Task: estimate the PBEsol+D3(BJ) result for trigonal SrBeAsH (space group P3m1).
Answer: formation energy per atom -0.80 eV per atom

Q: What does BLYP give for orthorhombic Zr₂TiCu₂In₃ (space group Amm2) (remark: doubtful: it includes the strain energy of another functional's geometry)?
A: The formation energy per atom is -0.09 eV per atom.

Task: estimate the PBEsol result for trigonal ScZrSnC (space group P3̄m1).
Answer: formation energy per atom -0.83 eV per atom

Task: estimate the LAK result for ZrTa3B4 (space group Pmm2) (remark: doubtful: it includes the strain energy of another functional's geometry).
Answer: formation energy per atom -0.80 eV per atom

Q: What does PBEsol give for Pb5Se4Te (space group C2/m)?
A: The formation energy per atom is -0.50 eV per atom.

Task: estimate the SevenNet-0 (machine-learned potential) result for trigonal Ba₃Hf₂PbO₉ (space group P3̄m1).
Answer: formation energy per atom -2.86 eV per atom

Q: What does HSE06 give for rhombohedral TiPdS₂ (space group R3̄m)?
A: The formation energy per atom is -1.08 eV per atom.

Q: What does MACE-MPA-0+D3(BJ) (machine-learned potential) give for orthorhombic AsTaO₄ (space group Pnc2)?
A: The formation energy per atom is -2.26 eV per atom.

Task: estimate the LDA result for InGa2Sb2As (space group Imm2).
Answer: formation energy per atom -0.16 eV per atom

Task: estimate the HSE06 result for orthorhombic Ag₂ZnGeS₂Te₂ (space group Fmm2).
Answer: formation energy per atom -0.31 eV per atom

Q: What does PBEsol give for Li2Sn2Se3 (space group C2/m)?
A: The formation energy per atom is -0.75 eV per atom.

Q: What does LDA give for monoclinic WGeSi (space group C2/m) (remark: doubtful: it includes the strain energy of another functional's geometry)?
A: The formation energy per atom is -0.20 eV per atom.